formula & symmetry & case & theory & remark & result \\
\hline
HfVO4 & P2/c & - & r2SCAN+U and HSE06 & - & highest infrared-active longitudinal optical mode frequency 850 cm⁻¹ \\
Mg$_3$AsN & P4/mbm & - & r2SCAN+SOC & - & intrinsic carrier concentration at 900 K 3.3e+14 per cm³ \\
BiFe2InO6 & R3 & - & r2SCAN+U and HSE06 & signs depend on the cell's orientation & e$_{11}$ -0.01 C m⁻²; e$_{14}$ 0.18 C m⁻²; e$_{15}$ 0.64 C m⁻²; e$_{22}$ 0.03 C m⁻²; e$_{31}$ 1.12 C m⁻²; e$_{33}$ 2.00 C m⁻² \\
Er$_2$O$_2$(CN$_2$) & P$\bar{3}$m1 & - & DFT-r2SCAN & without LO-TO splitting & highest phonon wavenumber at q = 0 (without LO–TO splitting) 2140 cm⁻¹ \\
GdFe$_4$B (gadolinium iron boride) & P6/mmm & - & DFT-r2SCAN & - & one-dimensional rms displacement of Gd atoms at 0 K 0.032 Å; one-dimensional rms displacement of Fe atoms at 0 K 0.039 Å; one-dimensional rms displacement of B atoms at 0 K 0.059 Å \\
half-Heusler ZrNiSn & F-43m & - & DFT-r2SCAN & - & Fröhlich coupling constant α for electrons 0.196; binding energy of the electron polaron 6.2 meV; electron polaron mass 0.63 m_0; dimensionless Fröhlich hole–phonon coupling constant 0.240; stabilisation energy of the hole polaron 7.6 meV; m* (hole polaron) 1.0 m_0 \\
PbZrO$_3$ (lead zirconium oxide) & P2$_1$/c & holes & r2SCAN+SOC & - & S (300 K, doping 1e+18 cm⁻³) 734 μV/K; S (300 K, doping 1e+19 cm⁻³) 536 μV/K; S (300 K, doping 1e+20 cm⁻³) 338 μV/K; S (300 K, doping 1e+21 cm⁻³) 148 μV/K \\
CaNb2O6 & Pbcn & - & DFT-r2SCAN & - & RMS atomic displacement (O, a axis, 298 K) 0.087 Å; O rms displacement from equilibrium along b, ⟨u_b²⟩^(1/2), at 298 K 0.089 Å; root-mean-square displacement of oxygen along the c axis at 298 K 0.085 Å \\
Ag$_3$Hf$_2$F$_{14}$ (silver hafnium fluoride) & P$\bar{1}$ & - & r2SCAN and HSE06 & - & electronic dielectric constant 2.71; ε$_{ion}$ 5.37; refractive index n 1.65; linear birefringence 0.183; below-gap reflectance 0.060; clamped-ion polarisability 24.4 Å³ per formula unit \\
Ca$_2$AlCrO$_5$ (calcium aluminum chromium oxide) & Ima2 & - & r2SCAN+U & - & vibrational free energy at 50 K 71 meV/atom; vibrational free energy at 100 K 70 meV/atom; vibrational free energy at 200 K 63 meV/atom; vibrational free energy at 298 K 49 meV/atom; vibrational free energy at 600 K -29 meV/atom; vibrational free energy at 1000 K -188 meV/atom \\
Cu$_2$WO$_4$ (copper tungsten oxide) & P$\bar{1}$ & - & DFT-r2SCAN & - & dω/dP of the highest-frequency phonon 1.2 cm-1/GPa; mode Grüneisen parameter of the highest-frequency phonon 0.06; min. Grüneisen γ (modes ≥ 50 cm-1) -1.4; incompressibility 45 GPa \\
tetragonal YOF & - & - & DFT-r2SCAN & - & hole Fröhlich polaron binding energy 344 meV; binding energy E$_b$ of the Frohlich electron polaron 163 meV \\
Ca$_2$Ni$_{12}$As$_7$ (calcium nickel arsenide) & P$\bar{6}$ & - & DFT-PBEsol & - & a-axis plasma energy 1.8 eV; plasma energy along the c axis 3.5 eV \\
TiOCl & Pmmn & at T = 300 K & r2SCAN+U+rVV10 & - & median group velocity of heat-carrying phonons along the direction of highest thermal conductivity 3.2 km s⁻¹; median lifetime of heat-carrying phonons along the direction of highest thermal conductivity 4.9 ps \\
In$_2$Sn$_3$S$_7$ (indium tin sulfide) & P2$_1$/m & holes & HSE06+SOC & - & peak thermoelectric power factor per relaxation time at 300 K 4.7 ×10¹⁰ W/(m K² s); peak thermoelectric power factor per relaxation time at 600 K 8.3 ×10¹⁰ W/(m K² s); peak thermoelectric power factor per relaxation time at 900 K 12 ×10¹⁰ W/(m K² s) \\
Ca$_6$GeO$_8$ & Fm$\bar{3}$m & holes & r2SCAN+SOC & - & S (600 K, doping 1e+18 cm⁻³) 821 μV/K; S (600 K, doping 1e+19 cm⁻³) 622 μV/K; S (600 K, doping 1e+20 cm⁻³) 424 μV/K; S (600 K, doping 1e+21 cm⁻³) 227 μV/K \\
Mg$_2$Si$_2$As$_3$P & C2 & - & DFT-r2SCAN & - & C$_{46}$ 4.6 GPa \\
Ho2CuB4O10 & P2_1/c & calculated at 300 K & DFT-r2SCAN & - & frequency at 50% cumulative lattice thermal conductivity for 100 nm grains 86 cm⁻¹; frequency at 90% cumulative lattice thermal conductivity for 100 nm grains 460 cm⁻¹ \\
CaSc$_2$O$_4$ (calcium scandium oxide) & Pnma & - & DFT-HSE06 & - & electronic dielectric constant 3.89; refractive index n 1.97; linear birefringence 0.064; below-gap reflectance 0.107; clamped-ion polarisability 9.63 Å³ per formula unit \\
Sc2WO6 & P321 & at 300 K & DFT-r2SCAN & - & percentage ratio of third-order to harmonic forces under classical thermal sampling 15; four-phonon share of heat-carrying phonon scattering in per cent 4; percentage contribution of tunneling to thermal conductivity 15 \\
AuInS (gold indium sulfide) & P2$_1$/c & holes & HSE06+SOC & - & peak thermoelectric power factor per relaxation time at 300 K 20 ×10¹⁰ W/(m K² s); peak thermoelectric power factor per relaxation time at 600 K 52 ×10¹⁰ W/(m K² s); peak thermoelectric power factor per relaxation time at 900 K 72 ×10¹⁰ W/(m K² s) \\
Ca$_3$SeS$_2$ & P$\bar{3}$m1 & - & DFT-r2SCAN & - & electronic dielectric constant 4.77; ε$_{ion}$ 6.19; refractive index n 2.18; linear birefringence 0.004; below-gap reflectance 0.138; clamped-ion polarisability 19.2 Å³ per formula unit \\
IrF4 & Fdd2 & at 300 K & DFT-r2SCAN & - & frequency at 50% cumulative lattice thermal conductivity for 100 nm grains 47 cm⁻¹; frequency at 90% cumulative lattice thermal conductivity for 100 nm grains 125 cm⁻¹ \\
InAlMoO$_6$ (indium aluminum molybdenum oxide) & P4$_2$nm & at T = 300 K & DFT-r2SCAN & - & median mean free path of heat carriers 25 nm; median group speed of heat-conducting phonon modes 3.4 km s⁻¹; median relaxation time of heat-carrying phonons 7.0 ps \\